At the TASK level, interstitial H near the GeO2/Ge(110) interface (5.6 Å inside a-GeO2 from interface 2, O coordination number 1 (q = +1) and 1 (q = -1)) (remark: one site in one model; its rebonding leaves an atom further out short of a bond; the H stays a proton, with its electrons on the stack's own atoms; the same calculation in HSE06 missed its lab check) shows a defect level (+1/-1) above EV of germanium of 0.50 eV.

At the TASK level, a Ge vacancy defect near the (001) Ge/HfO2 interface (in Ge, 3.2 Å from interface 1 (upper Ge(001) face in contact with HfO2), site coordinated by 4 Ge) (remark: one site in one model; one charge is only metastable; includes a wider rearrangement of the stack; an unsure charge correction; the same calculation in HSE06 missed its lab check) shows a defect level (+4/+3) above EV of germanium of -0.26 eV and a defect level (+3/+2) above EV of germanium of -0.05 eV.